r2SCAN+U predicts that trigonal NiSnWO<sub>6</sub> (P312, trigonal) has a ΔH<sub>f</sub> of -1.76 eV atom⁻¹.
r²SCAN predicts that tetragonal TiFeNiAl (P4/nmm, tetragonal) has a crystallographic density D<sub>x</sub> of 6.42 g cm⁻³, a decomposition energy ΔE<sub>d</sub> (compound minus competing phases) of -37 meV/atom, an atomisation energy per atom of 4.92 eV atom⁻¹ and a DOS at the Fermi level of 0.34 per eV per atom.
In experiments on PCl5 (P4/n), the formation enthalpy is -106 kcal/mol, or -0.7661 eV/atom (relative to white phosphorus). r2SCAN+D4 predicts that PCl5 (P63/mmc) has a ΔH<sub>f</sub> of -0.77 eV atom⁻¹.
r2SCAN's bands with HSE06's correction to the gap (with spin-orbit coupling) predicts that KAsSeS (Cm) (temperature: 300, doping: 20) has a theoretical CBM − VBM energy difference with spin-orbit interaction (negative for overlap) of 0.79 eV.